Simulation summary

1. CaLu₂O₄ in Fd-3m: r2SCAN, from the elastic constants longitudinal sound velocity vl (polycrystalline average) 5.25 km/s, transverse elastic wave velocity vt of the polycrystalline material 2.68 km/s, Debye temperature (TD) derived from the elastic tensor 360 K
2. YHSe in P-6m2: hybrid DFT (HSE06) volume per atom 16.5 A^3/atom
3. Li3UN3 in P-31m: DFT-PBE total magnetic moment per atom 0.00 μB per atom
4. FeNiBe2Si in I4mm: DFT (r2SCAN) K0 202 GPa
5. BaTe₂ in I4/mcm: DFT (r2SCAN) r2SCAN electronic dielectric constant 7.52
6. YRh2P2 in I4/mmm: DFT (r2SCAN) volume per atom 15.4 A^3/atom
7. Ce3Co3As4 in I-43d: DFT-PBE volume per atom 18.5 A^3/atom
8. NaFeO₂ in C2/c: r2SCAN+U formation energy from the elements -1.69 eV atom⁻¹ [experiment: NaFeO2 (orthorhombic, Pna21): formation enthalpy -698.3 kJ/mol (298 K)]
9. Hf₅Sn₂Te₂S₁₀ in C2/m: r2SCAN+rVV10 formation energy from the elements -1.40 eV atom⁻¹
10. BaAu₂Te₂ in Pnma: r2SCAN+rVV10 shear modulus μ 18 GPa, E 47 GPa
11. SeBr in R-3: r2SCAN+D4 formation energy from the elements 0.02 eV atom⁻¹
12. Li4N2(CN2) in P4/mmm: DFT (r2SCAN) density 1.56 g/cm3, E_compound − E_competing phases 56 meV per atom, atomization energy per atom 4.22 eV atom⁻¹